At the r2SCAN+rVV10 level, free-standing 2H-WS$_{2}$ monolayer with an adsorbed I atom (remark: such values missed their lab check) shows a transition level above valence band (+1/0) of -0.12 eV, a transition level below conduction band (+1/0) of 2.09 eV, a transition level relative to the vacuum level (+1/0) of -6.07 eV, a transition level above valence band (0/-1) of 1.41 eV, a transition level below conduction band (0/-1) of 0.57 eV and a transition level relative to the vacuum level (0/-1) of -4.54 eV.
At the DD-RSH-CAM level, a $\mathrm{Ce_{Li}}$ center in ferroelectric lithium niobate in No. 161 (remark: less sure for a partly filled d or f shell; the carriers may be the host's own; a charge may not be stable; not checked against measurements) shows a transition level above valence band (+4/+3) of 1.52 eV and a transition level below conduction band (+4/+3) of 4.77 eV.
At the HSE06 on r2SCAN geometries level, lanthanum interstitial in methylated silica glass (SiCOH) with two methyls per three silicon atoms (averaged over the lowest-energy site in each cell) (remark: not checked against measurements; the glass is a bond-switching model) shows a transition level above valence band (+2/+1) of 2.36 eV and a transition level above valence band (+1/0) of 5.75 eV.
According to HSE06, substitutional Fe–Se vacancy complex, with Fe at the W site, in freestanding monolayer 2H-WSe$_{2}$ (remark: such values missed their lab check) has a transition level above valence band (-1/-2) of 2.11 eV, a transition level below conduction band (-1/-2) of -0.03 eV and a transition level relative to the vacuum level (-1/-2) of -3.37 eV.
According to HSE06, a $\mathrm{Ru_{Zr}}$ center in baddeleyite (zirconia) (remark: less sure for a partly filled d or f shell; the host's gap may be too narrow) has a transition level above valence band (-1/-2) of 3.97 eV and a transition level below conduction band (-1/-2) of 1.29 eV.
According to r2SCAN with HSE06 band edges, Ni on Y's site in YAl3N4 in Cm (an ordered alloy) (remark: less sure for a partly filled d or f shell; a charge may not be stable; the carriers may be the host's own; the host's gap may be too narrow; this method missed its lab check) has a transition level above valence band (+3/+2) of 0.21 eV, a transition level below conduction band (+3/+2) of 3.50 eV, a transition level above valence band (+2/+1) of 0.26 eV and a transition level below conduction band (+2/+1) of 3.45 eV.
According to r2SCAN+rVV10+SOC, Pt on Mo's site in free-standing monolayer 2H-MoSe2 (remark: such values missed their lab check) has a transition level above valence band (+2/+1) of -0.69 eV, a transition level below conduction band (+2/+1) of 2.15 eV, a transition level relative to the vacuum level (+2/+1) of -6.17 eV, a transition level above valence band (-1/-2) of 1.89 eV, a transition level below conduction band (-1/-2) of -0.43 eV and a transition level relative to the vacuum level (-1/-2) of -3.59 eV.
At the DD-r2SCAN level, a $\mathrm{Se_{O}}$ center in monoclinic gallium oxide (most stable geometry for each charge state) (remark: not checked against measurements) shows a transition level above valence band (+2/0) of 2.34 eV, a pressure coefficient of the transition level's height above the valence band (+2/0) of 6 meV/GPa and a pressure coefficient of the transition level's depth below the conduction band (+2/0) of 39 meV/GPa.
According to DD-RSH-CAM, Ba on Hf's site in monoclinic HfO2 in P21/c (remark: a charge may not be stable) has a transition level above valence band (+4/+3) of 0.07 eV, a transition level below conduction band (+4/+3) of 6.71 eV, a transition level above valence band (+1/0) of 1.80 eV, a transition level below conduction band (+1/0) of 4.99 eV, a transition level above valence band (0/-1) of 1.88 eV and a transition level below conduction band (0/-1) of 4.91 eV.
At the G₀W₀@r2SCAN + r2SCAN relaxation energies level, a $\mathrm{Ce_{Si}}$ center in alpha-quartz silica (remark: less sure for a partly filled d or f shell; the carriers may be the host's own; a charge may not be stable; the host's gap may be too narrow; not converged with the cell's size; not checked against measurements) shows a transition level above valence band (+1/0) of 1.18 eV.
At the r²SCAN level, a $\mathrm{Rh_{i}}$ center in wurtzite gallium nitride in No. 186 (most stable geometry for each charge state) (remark: not checked against measurements) shows a transition level above valence band (0/-1) of 1.97 eV, a pressure coefficient of the transition level's height above the valence band (0/-1) of 9 meV/GPa and a pressure coefficient of the transition level's depth below the conduction band (0/-1) of 27 meV/GPa.
According to rev-vdW-DF2, the C_B–H_ad complex in free-standing monolayer h-BN (remark: the electrons may not be bound; such values missed their lab check) has a transition level above valence band (0/-1) of 5.35 eV and a transition level relative to the vacuum level (0/-1) of -0.62 eV.
At the G₀W₀@r2SCAN + r2SCAN relaxation energies level, a $\mathrm{Cu_{Si}}$ center in diamond cubic silicon in No. 227 (remark: less sure for a partly filled d or f shell; a charge may not be stable; not converged with the cell's size; not checked against measurements) shows a transition level above valence band (-1/-2) of 1.14 eV. Experiment gives Si (Fd-3m) a defect level below the conduction band of 0.16 eV (for Cu, double acceptor, substitutional).
At the rev-vdW-DF2 level, substitutional defect H_S in an unsupported GaS sheet one monolayer thick (remark: such values missed their lab check) shows a transition level above valence band (+1/0) of 1.13 eV, a transition level below conduction band (+1/0) of 1.30 eV, a transition level relative to the vacuum level (+1/0) of -5.32 eV, a transition level above valence band (0/-1) of 1.45 eV, a transition level below conduction band (0/-1) of 0.98 eV and a transition level relative to the vacuum level (0/-1) of -5.00 eV.
At the rev-vdW-DF2 level, Mg on Mo's site in free-standing monolayer 2H-MoTe2 (remark: such values missed their lab check) shows a transition level above valence band (+1/0) of -0.09 eV, a transition level below conduction band (+1/0) of 1.19 eV, a transition level relative to the vacuum level (+1/0) of -5.17 eV, a transition level above valence band (0/-1) of 0.48 eV, a transition level below conduction band (0/-1) of 0.62 eV and a transition level relative to the vacuum level (0/-1) of -4.60 eV.
At the r2SCAN with HSE06 band edges level, a $\mathrm{Pb_{In}}$ center in ordered In$_{0.125}$Al$_{0.875}$N in No. 8 (ordered alloy) (remark: spin-orbit coupling matters here, and is left out; the host's gap may be too narrow; this method missed its lab check) shows a transition level above valence band (+1/0) of 3.46 eV, a transition level below conduction band (+1/0) of 1.07 eV, a transition level above valence band (0/-1) of 3.77 eV and a transition level below conduction band (0/-1) of 0.76 eV.
At the r2SCAN with HSE06 band edges level, Cu on Be's site in wurtzite BeO in P63mc (remark: less sure for a partly filled d or f shell; the host's gap may be too narrow; this method missed its lab check) shows a transition level above valence band (+1/0) of 1.73 eV, a transition level below conduction band (+1/0) of 7.84 eV, a transition level above valence band (0/-1) of 4.17 eV and a transition level below conduction band (0/-1) of 5.40 eV.
At the r²SCAN level, a $\mathrm{Si_{N}}$ center in β-silicon nitride (N site surrounded by 3 Si atoms averaging 1.74 Å away, m$_{tot}$(q = 0) = 1 μB, m$_{tot}$(q = -1) = 0 μB, q = 0 not in its ground-state configuration) (remark: one charge is never the lowest (negative U); this method missed its lab check) shows a transition level above valence band (0/-1) of 1.89 eV and a transition level below conduction band (0/-1) of 3.10 eV.
According to DD-RSH-CAM, a $\mathrm{C_{i}}$ center in fluorite calcium fluoride (remark: a lower state may be missing; a charge may not be stable; the host's gap may be too wide; this method missed its lab check) has a transition level above valence band (0/-1) of 9.89 eV, a transition level below conduction band (0/-1) of 3.45 eV, a transition level above valence band (-1/-2) of 10.08 eV and a transition level below conduction band (-1/-2) of 3.26 eV.
At the DD-RSH-CAM level, a $\mathrm{Si_{Se}}$ center in 3R-indium monoselenide (3a site, CN = 3 (In), d$_{avg}$ = 2.65 Å) shows a transition level above valence band (0/-1) of 0.70 eV and a transition level below conduction band (0/-1) of 0.74 eV.
At the HSE06 level, Sb_S in free-standing monolayer 2H-MoS$_{2}$ (remark: such values missed their lab check) shows a transition level above valence band (0/-1) of 0.94 eV, a transition level below conduction band (0/-1) of 1.28 eV and a transition level relative to the vacuum level (0/-1) of -5.43 eV.
According to r2SCAN+rVV10+SOC, freestanding 1T-HfS$_{2}$ monolayer with one S adatom (remark: one charge is never the lowest in HSE06 (negative U); such values missed their lab check) has a transition level above valence band (+2/+1) of -0.19 eV, a transition level below conduction band (+2/+1) of 1.75 eV, a transition level relative to the vacuum level (+2/+1) of -6.83 eV, a transition level above valence band (+1/0) of -0.25 eV, a transition level below conduction band (+1/0) of 1.82 eV and a transition level relative to the vacuum level (+1/0) of -6.89 eV.
At the r²SCAN level, an Al atom dissolved interstitially in amorphous Y$_{2}$O$_{3}$ (averaged over the lowest-energy site in each cell) (remark: not checked against measurements; a learned potential made the glass; charge or spin leaves the guest in some cells; a charge between them is left out, as it didn't stay on the guest) shows a transition level above valence band (+3/+1) of 3.42 eV.
At the dielectric-dependent range-separated hybrid r2SCAN level, a single aluminum atom adsorbed on a suspended GaSe monolayer (remark: the defect holds the carrier little better than the perfect sheet does; such values missed their lab check) shows a transition level above valence band (+2/+1) of -0.10 eV, a transition level below conduction band (+2/+1) of 3.84 eV and a transition level relative to the vacuum level (+2/+1) of -6.89 eV.
According to G₀W₀@r2SCAN + r2SCAN relaxation energies, a $\mathrm{C_{i}}$ center in sapphire (alumina) (remark: a lower state may be missing; the host's gap may be too narrow; not converged with the cell's size; not checked against measurements) has a transition level above valence band (+2/0) of 5.39 eV, a transition level above valence band (0/-1) of 5.63 eV and a transition level above valence band (-1/-2) of 6.24 eV.
At the G₀W₀@r2SCAN + r2SCAN relaxation energies level, Ca on C's site in 3C-SiC in F-43m (remark: an unsure finite-size correction; not converged with the cell's size; not checked against measurements) shows a transition level above valence band (+4/+3) of 0.29 eV and a transition level above valence band (+3/+2) of 0.93 eV.
According to r2SCAN with HSE06 band edges, a $\mathrm{Ta_{i}}$ center in zincblende cadmium sulfide in No. 216 (remark: a lower state may be missing; spin-orbit coupling matters here, and is left out; less sure for a partly filled d or f shell; an unsure finite-size correction; a charge may not be stable) has a transition level above valence band (+4/+3) of 1.03 eV, a transition level below conduction band (+4/+3) of 1.08 eV, a transition level above valence band (+3/+2) of 1.19 eV and a transition level below conduction band (+3/+2) of 0.92 eV.
At the DD-RSH-CAM level, interstitial Mo in Si2ON2 in Cmc21 (remark: a lower state may be missing; less sure for a partly filled d or f shell; the host's gap may be too wide; this method missed its lab check) shows a transition level above valence band (-1/-3) of 6.84 eV and a transition level below conduction band (-1/-3) of 1.27 eV.
According to DD-RSH-CAM, a $\mathrm{N_{Sb}}$ center in aluminum antimonide in No. 216 (remark: spin-orbit coupling matters here, and is left out) has a transition level above valence band (0/-1) of 1.26 eV and a transition level below conduction band (0/-1) of 0.53 eV.
At the HISS level, a $\mathrm{F_{C}}$ center in diamond (carbon) (net magnetization 1 μB (q = +2), 0 μB (q = +1)) (remark: may be a broken-symmetry spin state; this method missed its lab check) shows a transition level above valence band (+2/+1) of 0.27 eV and a transition level below conduction band (+2/+1) of 5.75 eV.
According to DD-RSH-CAM, a $\mathrm{Ga_{Hf}}$ center in zircon-type hafnium silicate (remark: this method missed its lab check) has a transition level above valence band (+1/-1) of 2.01 eV, a transition level below conduction band (+1/-1) of 6.85 eV, a transition level above valence band (-1/-3) of 7.40 eV and a transition level below conduction band (-1/-3) of 1.46 eV.
At the HSE06 level, N on Sb's site in free-standing monolayer antimonene (buckled honeycomb) (remark: such values missed their lab check) shows a transition level above valence band (+1/0) of -0.48 eV, a transition level below conduction band (+1/0) of 2.28 eV and a transition level relative to the vacuum level (+1/0) of -5.72 eV.